With r2SCAN+rVV10, we obtain for ordered Cs0.2K0.8Cl [Immm, no. 71] a 5p orbital population per Cs atom (occupied states) of 6.0, an occupied Cs 5p band centre relative to the VBM of -5.75 eV, a 3p orbital population per K atom (occupied states) of 6.0, an occupied K 3p band centre relative to the VBM of -11.07 eV, a 3p orbital population per Cl atom (occupied states) of 5.8 and an occupied Cl 3p band centre relative to the VBM of -0.53 eV.
Calculations on CdCs2F12Hg3 [R-3m, no. 166] with r2SCAN yield a 5p orbital population per Cs atom (occupied states) of 6.0, an E_F-referenced center of mass of the occupied Cs 5p partial DOS of -6.05 eV, a 5d orbital population per Hg atom (occupied states) of 9.7, an E_F-referenced center of mass of the occupied Hg 5d partial DOS of -4.68 eV, a 4d orbital population per Cd atom (occupied states) of 9.9 and an E_F-referenced center of mass of the occupied Cd 4d partial DOS of -5.68 eV.
Calculations on Bi2IrO8Pd [P2/m, no. 10] with r2SCAN yield a 6s orbital population per Bi atom (occupied states) of 1.5, an E_F-referenced center of mass of the occupied Bi 6s partial DOS of -8.88 eV, a 6p orbital population per Bi atom (occupied states) of 1.2, an E_F-referenced center of mass of the occupied Bi 6p partial DOS of -5.10 eV, a 4d orbital population per Pd atom (occupied states) of 8.0 and an E_F-referenced center of mass of the occupied Pd 4d partial DOS of -3.77 eV.
Calculations on Ce2AmO6 [P-3m1] with r2SCAN yield a 5f orbital population per Am atom (occupied states) of 5.9, an E_F-referenced center of mass of the occupied Am 5f partial DOS of -1.39 eV, a 2p orbital population per O atom (occupied states) of 4.6 and an E_F-referenced center of mass of the occupied O 2p partial DOS of -2.95 eV.
With r2SCAN, we obtain for Ba4Bi3NaO12 [Im-3m, no. 229] a 5p orbital population per Ba atom (occupied states) of 5.9, an occupied Ba 5p band centre relative to the VBM of -10.63 eV, a 6s orbital population per Bi atom (occupied states) of 0.9, an occupied Bi 6s band centre relative to the VBM of -8.39 eV, a 6p orbital population per Bi atom (occupied states) of 1.1 and an occupied Bi 6p band centre relative to the VBM of -3.69 eV.
With r2SCAN, we obtain for GeNb9Pt4 [I4/mcm, no. 140] a 4d orbital population per Nb atom (occupied states) of 4.2, an E_F-referenced center of mass of the occupied Nb 4d partial DOS of -2.25 eV, a 5d orbital population per Pt atom (occupied states) of 8.7, an E_F-referenced center of mass of the occupied Pt 5d partial DOS of -4.44 eV, a 4s orbital population per Ge atom (occupied states) of 1.2 and an E_F-referenced center of mass of the occupied Ge 4s partial DOS of -9.63 eV.
Calculations on CoPTa [P2_1/m, no. 11] with r2SCAN yield a 5d orbital population per Ta atom (occupied states) of 4.3, an E_F-referenced center of mass of the occupied Ta 5d partial DOS of -3.78 eV, a 3d orbital population per Co atom (occupied states) of 8.0, an E_F-referenced center of mass of the occupied Co 3d partial DOS of -2.44 eV, a 3p orbital population per P atom (occupied states) of 3.6 and an E_F-referenced center of mass of the occupied P 3p partial DOS of -6.14 eV.
With r2SCAN+rVV10, we obtain for KSn2P2 [R-3m] a 3p orbital population per K atom (occupied states) of 6.0, an E_F-referenced center of mass of the occupied K 3p partial DOS of -14.45 eV, a 5s orbital population per Sn atom (occupied states) of 1.5, an E_F-referenced center of mass of the occupied Sn 5s partial DOS of -6.91 eV, a 5p orbital population per Sn atom (occupied states) of 2.3 and a 3p orbital population per P atom (occupied states) of 3.9.
With r2SCAN, we obtain for BaCa4Co2N4 [P4/ncc, no. 130] a 5p orbital population per Ba atom (occupied states) of 6.0, an occupied Ba 5p band centre relative to the VBM of -13.17 eV, a 3d orbital population per Co atom (occupied states) of 7.6, an occupied Co 3d band centre relative to the VBM of -1.72 eV, a 2p orbital population per N atom (occupied states) of 4.7 and an occupied N 2p band centre relative to the VBM of -2.34 eV.
With r2SCAN, we obtain for RuRhPdPt [P4mm] a 5d orbital population per Pt atom (occupied states) of 8.9 and an E_F-referenced center of mass of the occupied Pt 5d partial DOS of -3.77 eV.
Calculations on ordered Mg0.75Zn0.25In3 [P4/mmm, no. 123] with r2SCAN yield a 3d orbital population per Zn atom (occupied states) of 10, an E_F-referenced center of mass of the occupied Zn 3d partial DOS of -7.47 eV, a 5s orbital population per In atom (occupied states) of 1.3, an E_F-referenced center of mass of the occupied In 5s partial DOS of -4.90 eV, a 5p orbital population per In atom (occupied states) of 2.1 and an E_F-referenced center of mass of the occupied In 5p partial DOS of -3.52 eV.
With r2SCAN+rVV10, we obtain for La6NiTe2 [P-62m, no. 189] a 5s orbital population per Te atom (occupied states) of 1.6, an E_F-referenced center of mass of the occupied Te 5s partial DOS of -12.08 eV, a 5p orbital population per Te atom (occupied states) of 4.2 and an E_F-referenced center of mass of the occupied Te 5p partial DOS of -3.97 eV.
Calculations on Ca2In5Mg3 [Ibam, no. 72] with r2SCAN yield a 5s orbital population per In atom (occupied states) of 1.3, an E_F-referenced center of mass of the occupied In 5s partial DOS of -5.60 eV, a 5p orbital population per In atom (occupied states) of 2.9 and an E_F-referenced center of mass of the occupied In 5p partial DOS of -2.32 eV.
With r2SCAN, we obtain for BIn2Ir4Mg2 [I4/mmm, no. 139] a 5d orbital population per Ir atom (occupied states) of 8.2, an E_F-referenced center of mass of the occupied Ir 5d partial DOS of -2.78 eV, a 5s orbital population per In atom (occupied states) of 1.2, an E_F-referenced center of mass of the occupied In 5s partial DOS of -6.83 eV, a 5p orbital population per In atom (occupied states) of 2.4 and an E_F-referenced center of mass of the occupied In 5p partial DOS of -3.86 eV.
With r2SCAN+rVV10, we obtain for C3H5N5 [P21/c] a 2p orbital population per C atom (occupied states) of 2.6, an occupied C 2p band centre relative to the VBM of -5.83 eV, a 1s orbital population per H atom (occupied states) of 0.7, an occupied H 1s band centre relative to the VBM of -6.20 eV, a 2p orbital population per N atom (occupied states) of 3.3 and an occupied N 2p band centre relative to the VBM of -4.80 eV.
Calculations on Rb2AgFeF6 [Fm-3m] with r2SCAN+U yield a 2p orbital population per F atom (occupied states) of 5.7 and an occupied F 2p band centre relative to the VBM of -4.01 eV.
Calculations on AlFH4K2 [P4/mmm, no. 123] with r2SCAN yield a 2p orbital population per F atom (occupied states) of 5.7 and an occupied F 2p band centre relative to the VBM of -6.61 eV.
With r2SCAN, we obtain for Co2Hf2Zr [P4/mbm, no. 127] a 5d orbital population per Hf atom (occupied states) of 3.1, an E_F-referenced center of mass of the occupied Hf 5d partial DOS of -2.15 eV, a 4d orbital population per Zr atom (occupied states) of 3.1, an E_F-referenced center of mass of the occupied Zr 4d partial DOS of -1.78 eV, a 3d orbital population per Co atom (occupied states) of 7.8 and an E_F-referenced center of mass of the occupied Co 3d partial DOS of -2.04 eV.
With r2SCAN, we obtain for Ag6F12V [R-3, no. 148] a 4d orbital population per Ag atom (occupied states) of 9.7, an occupied Ag 4d band centre relative to the VBM of -1.54 eV, a 3d orbital population per V atom (occupied states) of 2.7, an occupied V 3d band centre relative to the VBM of -5.39 eV, a 2p orbital population per F atom (occupied states) of 5.6 and an occupied F 2p band centre relative to the VBM of -4.57 eV.
With r2SCAN, we obtain for Ni3Zn7 [C2/m, no. 12] a 3d orbital population per Ni atom (occupied states) of 9.1, an E_F-referenced center of mass of the occupied Ni 3d partial DOS of -1.80 eV, a 3d orbital population per Zn atom (occupied states) of 10 and an E_F-referenced center of mass of the occupied Zn 3d partial DOS of -7.79 eV.
With r2SCAN+rVV10, we obtain for C13H4BF10NO2S [P-1, no. 2] a 2p orbital population per F atom (occupied states) of 5.2 and an occupied F 2p band centre relative to the VBM of -5.91 eV.
With r2SCAN, we obtain for Sc6Ge2BiTe3 [C2/m] a 6s orbital population per Bi atom (occupied states) of 1.7, an E_F-referenced center of mass of the occupied Bi 6s partial DOS of -11.39 eV, a 6p orbital population per Bi atom (occupied states) of 4.0, an E_F-referenced center of mass of the occupied Bi 6p partial DOS of -2.77 eV, a 5s orbital population per Te atom (occupied states) of 1.7 and an E_F-referenced center of mass of the occupied Te 5s partial DOS of -12.26 eV.
With r2SCAN, we obtain for CuSnTi [I4/mmm, no. 139] a 5p orbital population per Sn atom (occupied states) of 3.2 and an E_F-referenced center of mass of the occupied Sn 5p partial DOS of -3.10 eV.
Calculations on As2CoRuSr [I-4m2, no. 119] with r2SCAN yield a 4p orbital population per As atom (occupied states) of 3.8 and an E_F-referenced center of mass of the occupied As 4p partial DOS of -4.26 eV.
With r2SCAN, we obtain for AuBa2In3Pt4 [P-4m2, no. 115] a 5p orbital population per Ba atom (occupied states) of 6.0, an E_F-referenced center of mass of the occupied Ba 5p partial DOS of -13.48 eV, a 5d orbital population per Pt atom (occupied states) of 9.2, an E_F-referenced center of mass of the occupied Pt 5d partial DOS of -2.82 eV, a 5d orbital population per Au atom (occupied states) of 9.7 and an E_F-referenced center of mass of the occupied Au 5d partial DOS of -4.11 eV.
Calculations on Pd8B2As [C2/m] with r2SCAN yield a 4p orbital population per As atom (occupied states) of 3.5 and an E_F-referenced center of mass of the occupied As 4p partial DOS of -4.76 eV.
With r2SCAN, we obtain for Gd3InN [Pm-3m, no. 221] a 5p orbital population per In atom (occupied states) of 2.5, an E_F-referenced center of mass of the occupied In 5p partial DOS of -1.60 eV, a 2p orbital population per N atom (occupied states) of 4.0 and an E_F-referenced center of mass of the occupied N 2p partial DOS of -3.73 eV.
With r2SCAN, we obtain for Cl3La5O10Se2 [C2/m, no. 12] a 5d orbital population per La atom (occupied states) of 1.1, an occupied La 5d band centre relative to the VBM of -2.03 eV, a 4f orbital population per La atom (occupied states) of 0.2, an occupied La 4f band centre relative to the VBM of -1.12 eV, a 4p orbital population per Se atom (occupied states) of 2.1 and an occupied Se 4p band centre relative to the VBM of -5.09 eV.
Calculations on Ag2La2Rh [C2/m, no. 12] with r2SCAN yield a 5d orbital population per La atom (occupied states) of 2.2, an E_F-referenced center of mass of the occupied La 5d partial DOS of -2.01 eV, a 4f orbital population per La atom (occupied states) of 0.2, an E_F-referenced center of mass of the occupied La 4f partial DOS of -1.94 eV, a 4d orbital population per Rh atom (occupied states) of 8.4 and an E_F-referenced center of mass of the occupied Rh 4d partial DOS of -2.16 eV.
Calculations on WFe2B [Cmcm] with r2SCAN yield a 5d orbital population per W atom (occupied states) of 5.0, an E_F-referenced center of mass of the occupied W 5d partial DOS of -3.34 eV, a 3d orbital population per Fe atom (occupied states) of 6.7, an E_F-referenced center of mass of the occupied Fe 3d partial DOS of -2.87 eV, a 2p orbital population per B atom (occupied states) of 2.8 and an E_F-referenced center of mass of the occupied B 2p partial DOS of -4.65 eV.
With r2SCAN+rVV10, we obtain for AlHTe [P1] a 3p orbital population per Al atom (occupied states) of 1.9, a 1s orbital population per H atom (occupied states) of 1.0, an occupied H 1s band centre relative to the VBM of -5.63 eV, a 5s orbital population per Te atom (occupied states) of 1.7, an occupied Te 5s band centre relative to the VBM of -10.93 eV and a 5p orbital population per Te atom (occupied states) of 4.3.
Calculations on EuSe4Y2 [Pnma, no. 62] with r2SCAN+rVV10 yield a 5d orbital population per Eu atom (occupied states) of 1.3, a 4f orbital population per Eu atom (occupied states) of 6.9, an occupied Eu 4f band centre relative to the VBM of -0.06 eV, a 4d orbital population per Y atom (occupied states) of 1.8, a 4p orbital population per Se atom (occupied states) of 4.7 and an occupied Se 4p band centre relative to the VBM of -3.48 eV.